GaN, Ga vacancy defect (Vac_Ga), spin state with total moment 1 μB for defect charge -2 and 0 μB for defect charge -3
functional: HSE06
remark: such values missed their lab check
relaxation energy (charge -2, from the geometry of charge -3): 0.55 eV
Huang Rhys factor (charge -2, from the geometry of charge -3): 13
effective phonon energy (charge -2, along the -2/-3 configuration coordinate): 37 meV
relaxation energy (charge -3, from the geometry of charge -2): 0.65 eV
Huang Rhys factor (charge -3, from the geometry of charge -2): 14
effective phonon energy (charge -3, along the -2/-3 configuration coordinate): 41 meV

alpha-Al2O3 (R-3c), C interstitial defect (C_i), total magnetic moment 0 μB for q = +4 and 1 μB for q = +3, metastable configuration at q = +3
functional: DD-r2SCAN
remark: the same atoms are lower as another defect; an unsure charge correction; such values missed their lab check
relaxation energy (charge +4, from the geometry of charge +3): 2.12 eV
Huang Rhys factor (charge +4, from the geometry of charge +3): 43
effective phonon energy (charge +4, along the +4/+3 configuration coordinate): 44 meV
effective phonon energy (charge +3, along the +4/+3 configuration coordinate): 45 meV
emission width at 0 K (hole capture at charge +3): 0.80 eV

monoclinic ZrO2 (P21/c), interstitial F, net spin 2 μB at charge +1 and 1 μB at charge 0, in a metastable form at charge 0
functional: HSE06
remark: the same atoms are lower as another defect; from an extrapolated curve; such values missed their lab check
relaxation energy (charge +1, from the geometry of charge 0): 1.20 eV
Huang Rhys factor (charge +1, from the geometry of charge 0): 32

m-HfO2, N atom occupying an O lattice site (N_O), at the O site with 3 Hf neighbors (average distance 2.08 Å), spin moment 1 μB in the +2 charge state and 0 μB in the +1 charge state, with the +1 charge state in a metastable structure
functional: DD-r2SCAN
remark: it has rearranged away from the named sites; one charge is never the lowest (negative U); such values missed their lab check
relaxation energy (charge +2, from the geometry of charge +1): 1.75 eV
Huang Rhys factor (charge +2, from the geometry of charge +1): 67
effective phonon energy (charge +2, along the +2/+1 configuration coordinate): 23 meV
relaxation energy (charge +1, from the geometry of charge +2): 1.37 eV
Huang Rhys factor (charge +1, from the geometry of charge +2): 48
effective phonon energy (charge +1, along the +2/+1 configuration coordinate): 24 meV

4H-SiC, Mo atom occupying a Si lattice site (Mo_Si), at a cubic (k) Si lattice site, total spin moment 0 μB in the +2 charge state and 1 μB in the +1 charge state
functional: r2SCAN
remark: such values missed their lab check
relaxation energy (charge +2, from the geometry of charge +1): 0.30 eV
Huang Rhys factor (charge +2, from the geometry of charge +1): 3.6
effective phonon energy (charge +2, along the +2/+1 configuration coordinate): 73 meV
relaxation energy (charge +1, from the geometry of charge +2): 0.30 eV
Huang Rhys factor (charge +1, from the geometry of charge +2): 3.6
effective phonon energy (charge +1, along the +2/+1 configuration coordinate): 73 meV

AlN, N vacancy defect (Vac_N), spin state with total moment 1 μB for defect charge 0 and 0 μB for defect charge -1
functional: HSE06
remark: the spin is unsure; such values missed their lab check
relaxation energy (charge 0, from the geometry of charge -1): 0.84 eV
Huang Rhys factor (charge 0, from the geometry of charge -1): 15
effective phonon energy (charge 0, along the 0/-1 configuration coordinate): 49 meV
relaxation energy (charge -1, from the geometry of charge 0): 0.81 eV
Huang Rhys factor (charge -1, from the geometry of charge 0): 14
effective phonon energy (charge -1, along the 0/-1 configuration coordinate): 51 meV

alpha-quartz SiO2 (P3221), interstitial H next to interstitial H, net spin 1 μB at charge -1 and 0 μB at charge -2
functional: r2SCAN
remark: one charge is never the lowest (negative U); the pair isn't bound at some charges; such values missed their lab check
relaxation energy (charge -1, from the geometry of charge -2): 2.20 eV
relaxation energy (charge -2, from the geometry of charge -1): 2.39 eV

beta-Si3N4 (P63/m), As atom occupying a N lattice site (As_N), at the N site with 3 Si neighbors (average distance 1.73 Å), spin moment 1 μB in the +1 charge state and 0 μB in the 0 charge state, with the 0 charge state in a metastable structure
functional: HISS
remark: one charge is never the lowest (negative U); such values missed their lab check
relaxation energy (charge +1, from the geometry of charge 0): 0.79 eV
Huang Rhys factor (charge +1, from the geometry of charge 0): 10
effective phonon energy (charge +1, along the +1/0 configuration coordinate): 68 meV
relaxation energy (charge 0, from the geometry of charge +1): 0.84 eV
Huang Rhys factor (charge 0, from the geometry of charge +1): 11
effective phonon energy (charge 0, along the +1/0 configuration coordinate): 71 meV

monoclinic ZnGaInO4 (P2/m), F–H defect pair (F_i–H_i), cation-ordered structure, total magnetic moment 2 μB for q = +2 and 1 μB for q = +1
functional: DD-r2SCAN
remark: the same atoms are lower as another defect; from an extrapolated curve; such values missed their lab check
relaxation energy (charge +2, from the geometry of charge +1): 1.19 eV
Huang Rhys factor (charge +2, from the geometry of charge +1): 35

bixbyite In2O3, Mo atom occupying an In lattice site (Mo_In), 6-coordinate In site, mean In–O bond length 2.19 Å, spin-only moments 0 μB (charge +3) and 1 μB (charge +2)
functional: DD-r2SCAN
remark: such values missed their lab check
relaxation energy (charge +3, from the geometry of charge +2): 0.92 eV
Huang Rhys factor (charge +3, from the geometry of charge +2): 19
effective phonon energy (charge +3, along the +3/+2 configuration coordinate): 43 meV
relaxation energy (charge +2, from the geometry of charge +3): 0.96 eV
Huang Rhys factor (charge +2, from the geometry of charge +3): 21
effective phonon energy (charge +2, along the +3/+2 configuration coordinate): 42 meV

C (Fd-3m), Os on C's site, net spin 1 μB at charge +1 and 0 μB at charge 0
functional: r2SCAN
remark: one charge would lose its carrier to a band; such values missed their lab check
relaxation energy (charge +1, from the geometry of charge 0): 0.05 eV
Huang Rhys factor (charge +1, from the geometry of charge 0): 0.51
effective phonon energy (charge +1, along the +1/0 configuration coordinate): 93 meV
relaxation energy (charge 0, from the geometry of charge +1): 0.05 eV
Huang Rhys factor (charge 0, from the geometry of charge +1): 0.53
effective phonon energy (charge 0, along the +1/0 configuration coordinate): 98 meV

zircon-type HfSiO4, O vacancy defect (Vac_O), spin state with total moment 0 μB for defect charge 0 and 1 μB for defect charge -1
functional: HISS
remark: one charge is never the lowest (negative U); such values missed their lab check
relaxation energy (charge 0, from the geometry of charge -1): 1.78 eV
Huang Rhys factor (charge 0, from the geometry of charge -1): 72
effective phonon energy (charge 0, along the 0/-1 configuration coordinate): 22 meV
relaxation energy (charge -1, from the geometry of charge 0): 0.98 eV
Huang Rhys factor (charge -1, from the geometry of charge 0): 40
effective phonon energy (charge -1, along the 0/-1 configuration coordinate): 18 meV

Si, Y interstitial defect (Y_i), spin state with total moment 0 μB for defect charge +3 and 1 μB for defect charge +2
functional: DD-r2SCAN
remark: such values missed their lab check
relaxation energy (charge +3, from the geometry of charge +2): 0.07 eV
Huang Rhys factor (charge +3, from the geometry of charge +2): 2.4
effective phonon energy (charge +3, along the +3/+2 configuration coordinate): 30 meV
relaxation energy (charge +2, from the geometry of charge +3): 0.07 eV
Huang Rhys factor (charge +2, from the geometry of charge +3): 2.2
effective phonon energy (charge +2, along the +3/+2 configuration coordinate): 30 meV

zinc-blende SiGe (F-43m), Sb–vacancy defect pair (Sb_Si–Vac_Ge), alloy with ordered site occupancy, spin-only moment 1 μ_B at charge state 0, 0 μ_B at charge state -1
functional: DD-r2SCAN
remark: the same atoms are lower as another defect; may be a broken-symmetry spin state; it has rearranged away from the named sites; a lower electronic state was found; such values missed their lab check
relaxation energy (charge 0, from the geometry of charge -1): 0.40 eV
relaxation energy (charge -1, from the geometry of charge 0): 0.16 eV

GaAs, P atom occupying a Ga lattice site (P_Ga), total magnetic moment 1 μB for q = +1 and 0 μB for q = 0, metastable configuration at q = 0
functional: DD-r2SCAN
remark: the same atoms are lower as another defect; such values missed their lab check
relaxation energy (charge +1, from the geometry of charge 0): 0.13 eV
Huang Rhys factor (charge +1, from the geometry of charge 0): 7.5
effective phonon energy (charge +1, along the +1/0 configuration coordinate): 17 meV
relaxation energy (charge 0, from the geometry of charge +1): 0.13 eV
Huang Rhys factor (charge 0, from the geometry of charge +1): 7.3
effective phonon energy (charge 0, along the +1/0 configuration coordinate): 17 meV